Computed values

[WC] BaSr3Po4 (space group Pm-3m): CBM effective mass = 0.34 m₀
[r2SCAN] InAl4P3Sb2 (space group R3m): CBM effective mass = 0.38 m₀
[LDA] HfPtS3Se (space group Pm), two-dimensional structure, 1 monolayer: CBM effective mass = 0.38 m₀
[MVS] LiH2N (space group C2/c), two-dimensional structure, 2L: CBM effective mass = 0.61 m₀
[PBEsol] Pb5S3Te2 (space group R-3m) (remark: doubtful): CBM effective mass = 0.13 m₀
[mBEEF] lutetium pyrogermanate (space group C2/m): CBM effective mass = 0.42 m₀
[PBEsol] tantalum pentoxide (space group C2/m): CBM effective mass = 0.72 m₀
[HSE06+D3] C3NH5Br (space group P-1), sheet, 2 layers (remark: doubtful): CBM effective mass = 2.15 m₀
[PBEsol] KTlHgSnTe4 (space group I222): CBM effective mass = 0.19 m₀
[rVV10] PtSe2Br2 (space group C2/m) (remark: doubtful): CBM effective mass = 0.59 m₀
[vdW-DF2] Si3Ge2Sn (space group Cm): CBM effective mass = 0.17 m₀
[AM05] Zn4P2BrCl (space group I-4): CBM effective mass = 0.18 m₀
[r2SCAN] SrCaMgPSb (space group Cmc21): CBM effective mass = 0.34 m₀
[TASK] CuCoS2 (space group P21/m) (remark: doubtful): CBM effective mass = 0.47 m₀
[PBEsol] SrNi2ZnF8 (space group Cmmm) (remark: doubtful): CBM effective mass = 5.41 m₀
[MS2] Cs3KAu4 (space group Im-3m) (remark: doubtful: the gap is so narrow that the bands may be inverted): CBM effective mass = 0.26 m₀
[PBEsol] TlCdInBr6 (space group P312): CBM effective mass = 0.84 m₀
[HSE06+D3] indium monosulfide (space group R-3m), two-dimensional structure, 2L: CBM effective mass = 0.22 m₀
[SCAN] magnesium thioaluminate (space group I-42m): CBM effective mass = 0.45 m₀
[r2SCAN+D3(BJ)] Ga2SnI6 (space group R3), two-dimensional structure, 1 monolayer: CBM effective mass = 0.62 m₀
[LDA] Ir2SbAsS2 (space group P21) (remark: doubtful): CBM effective mass = 0.47 m₀
[r2SCAN+D3(BJ)] Hf2Zr2SnS10 (space group C2/m), two-dimensional structure, 1 monolayer: CBM effective mass = 0.46 m₀
[r2SCAN] SrCa5Se6 (space group C2/m) (remark: doubtful): CBM effective mass = 0.40 m₀
[r2SCAN] RaAg2SiSe4 (space group I222): CBM effective mass = 0.22 m₀